Compound; System; Functional; Remark; Result
amorphous SiO₂ with 4.1 OH/nm²; "band of the Si-O stretch of OH bonded to Si (mixed with the motion of the slab's own bonds; the higher in wavenumber of 2 such; one mode per cell) at the reacting site before the step O-H* + O-Si(nPr)Cl2* → (O)2Si(nPr)Cl* + HCl (earlier: Si(nPr)Cl3 binds at O-H and loses Cl as HCl), 1.5 nm² per periodic cell"; r²SCAN+rVV10; one small patch, and a learned potential made the glass; "avg. bond length (stretching bonds) 1.612 Å; longitudinal interatomic force constant (Cartesian IFC) of the bond 29.3 eV/Å²; relative weight of the specified vibration in the band 68 %"
clean (0001) surface of ruthenium; band of the rock of NH2 bonded to two Ru (one mode per cell) at the reacting site before the step NH2* → NH* + H* (earlier: NH2 is adsorbed alone), 1.0 nm² per periodic cell; DFT-PBEsol; such values missed their lab check in r2SCAN+rVV10; ν̃_harm 617 cm^-1